Calculated properties

crystal  symmetry  theory  result
MgHg2Zn2Se5  No. 119  GGA-PBEsol  elastic Debye temperature 195.8 K
CaCdOS  Pmm2  GGA-PBEsol  highest zone-centre vibration of the computed cell 484.4 cm⁻¹